Computed values

compound  case  theory  remark  Ge 3d5/2 BE (vs. E_vac of the adsorbate-free surface, one-point calibration to experiment) [eV]  XPS chemical shift of Ge 3d5/2 from the substrate component [eV]  Ge 3d5/2 BE shift from the substrate line (initial-state part only) [eV]  core-hole screening contribution to the Ge 3d5/2 BE shift relative to the substrate signal [eV]
adsorbate-free Ge(100) with buckled Ge-Ge dimers in a p(2×2) arrangement  surface Ge atom (bonded to 3 Ge, and to C and Al of the adsorbate; 0.4 Å below the adsorbate-free surface's top heavy atom) beside intact adsorbed AlMe3, at a coverage of 0.78/nm²  r2SCAN ΔSCF on r2SCAN+rVV10 geometries  its lab check passed, but had no case like this; a 3p hole stands in for the 3d one; at best metastable, as a reacted form is lower  34.26  0.47  0.38  0.09